Crystal & Space group & Functional & Result \\
\hline
C$_{11}$H$_{9}$Cl$_{2}$NO$_{5}$ & P-1 & r²SCAN+rVV10 & effective mass of holes at 4° to the c-axis 7.0 m_e; hole effective mass m$_{h}$* at 13° from the (100) normal 34 m_e \\
Ti$_{4}$MoN$_{4}$ & I4/m & r2SCAN meta-GGA & plasma frequency ω$_{p}$ 3.56 eV; r.m.s. Fermi speed 4.22 ×10⁵ m/s; λ × ρ$_{0}$ 17.7 ×10⁻¹⁶ Ω m²; min. plasma freq. 2.45 eV; highest plasma frequency ω$_{p}$ in any direction 4.00 eV; product of bulk resistivity and mean free path (ρ$_{0λ}$) along the optimal axis 14.3 ×10⁻¹⁶ Ω m² \\